DFT results

Q: What does ωB97M-V//ωB97X-D3(BJ) give for the gas-phase dissociative electron attachment e⁻ + YCl2(SMe) → YCl(SMe) + Cl⁻ (remark: not checked against measurements)?
A: The reaction threshold energy from thermochemistry at 0 K is 1.85 eV.

Q: What does B2GP-PLYP-D3(BJ)//ωB97X-D3(BJ) give for the ionizing collision of an electron with a free MnOF2 molecule producing MnF2 + O⁺ + 2e (remark: not checked against measurements; the double hybrid and the other functionals disagree; spin-contaminated)?
A: The reaction threshold energy from thermochemistry at 0 K is 15.32 eV.

Task: estimate the PBE0-D3(BJ)//ωB97X-D3(BJ) result for the gas-phase reaction e + LuBr → Br⁺ + Lu + 2e (remark: not checked against measurements; includes a large, rough spin-orbit shift; an atom's spin-orbit lowering may be too small).
Answer: reaction threshold energy from thermochemistry at 0 K 16.59 eV

Q: What does CCSD(T)//ωB97X-D3(BJ) give for dissociative electron attachment to gas-phase MoOClBr yielding MoOBr⁻ + Cl (remark: not checked against measurements; some of this molecule's thresholds have a large triples correction; a ground state's spin is unsure)?
A: The reaction threshold energy from thermochemistry at 0 K is 2.82 eV.